Simulation summary

PBEsol predicts that a neutral Sn-on-Ni antisite in Ni3Sn7 in Im-3m (40-atom cell, Sn-rich) has an E_f of 1.3 eV.
PBEsol predicts that a neutral La-on-Ni antisite defect (6-fold site) in B2LaNi8Zr in P6/mmm, #191 (36-atom cell, chemical potentials of the pure elements) has an E_f of 1.4 eV.
PET-OMat-S (machine-learned potential) gives a neutral Ru-on-Rh antisite defect in CRh2RuY in P4/mmm, #123 (30-atom cell, chemical potentials of the pure elements) an E_f of 0.5 eV.
HSE06 predicts that a neutral Ir vacancy in Al4CuIrRu2 in P4/mmm, #123 (32-atom cell, chemical potentials of the pure elements) (remark: doubtful: it includes the strain energy of another functional's geometry) has an E_f of 2.2 eV.
vdW-DF2 gives a neutral Te vacancy in a sheet of ordered MoSe1.5Te0.5 (36-atom cell, chemical potentials of the pure elements) (remark: doubtful: it includes the strain energy of another functional's geometry) an E_f of 0.4 eV.
PBEsol gives a neutral Ga vacancy (next to 4 Fe and 6 Ga) in Fe5Ga7Zr in C2, #5 (26-atom cell, chemical potentials of the pure elements) (remark: doubtful: it relaxed to a cell whose proportions differ from the given one's by over 8%) an E_f of 1.4 eV.
LDA predicts that a neutral Li-on-In antisite defect in GaInLi2Te4 in I-4, #82 (40-atom cell, chemical potentials of the pure elements) (remark: doubtful: it includes the strain energy of another functional's geometry) has an E_f of 1.2 eV.
BEEF-vdW predicts that a neutral Zn-on-Ag antisite defect in AgAlAu4Zn2 in R-3m, #166 (32-atom cell, chemical potentials of the pure elements) (remark: doubtful: it includes the strain energy of another functional's geometry) has an E_f of -0.3 eV.